Crystal  Space group  Case  Theory  Remark  Result
IrAl  No. 221  randomly located hydrogen interstitial defects (H_i), defect-to-lattice-site ratio 11.8:100  DFT (PBEsol)  a cell changed shape, which a film might not allow; not fully relaxed  shortest distance from H to the nearest H 1.66 Å; shortest distance from H to the nearest Al 1.85 Å; shortest distance from H to the nearest Ir 1.62 Å; shortest distance from Al to the nearest Al 2.67 Å; shortest distance from Al to the nearest Ir 2.39 Å; shortest distance from Ir to the nearest Ir 2.72 Å
Al3Sc  No. 221  randomly located hydrogen interstitial defects (H_i), 12.0 per 100 host lattice sites, initially placed at the site picked by a machine-learned interatomic potential  DFT (PBEsol)  the interstitials may not be on their most stable site  shortest distance from H to the nearest H 2.06 Å; shortest distance from H to the nearest Sc 1.90 Å; shortest distance from H to the nearest Al 1.80 Å; shortest distance from Sc to the nearest Sc 3.94 Å; shortest distance from Sc to the nearest Al 2.70 Å; shortest distance from Al to the nearest Al 2.68 Å